1. boron iodide [P6$_3$/m, No. 176], pressure: 2 GPa: TASK (remark: doubtful) m$_h$* (harmonic average over directions) 1.345 mₑ
2. Na$_3$VTe$_4$ [P$\bar{4}$3m, No. 215]: PBEsol m$_h$* (harmonic average over directions) 2.262 mₑ, modulus of rigidity (Hill average) 1.45 GPa, Young's modulus (Voigt–Reuss–Hill average) 4.03 GPa, C$_{11}$ 12.55 GPa, C$_{12}$ 2.75 GPa
3. FrK2AgAu2As2 [C2/m]: r²SCAN m$_h$* (harmonic average over directions) 0.364 mₑ, median optical transition energy 3.496 eV
4. GaAl$_4$P$_4$As [R3m, No. 160], shear strain of +1.2% between the [0001] and [11$\bar{2}$0] directions: LDA m$_h$* (harmonic average over directions) 0.313 mₑ
5. Ga5N2P2As [C2221]: PBEsol (remark: doubtful: it relaxed to a cell whose proportions differ from the given one's by over 8%) m$_h$* (harmonic average over directions) 0.165 mₑ, energy relative to the ordered Imm2 structure -0.766 meV per atom
6. NaSrHfNbO$_6$ [F$\bar{4}$3m, No. 216], +2% (001) biaxial strain: PBEsol (remark: doubtful) m$_h$* (harmonic average over directions) 1.484 mₑ
7. Sr$_3$AsClBr$_2$ [P4/mmm, No. 123]: TASK m$_h$* (harmonic average over directions) 0.515 mₑ
8. C$_{16}$H$_{12}$N$_8$Se$_2$ [P$\bar{1}$, No. 2]: rVV10 (remark: doubtful) m$_h$* (harmonic average over directions) 3.080 mₑ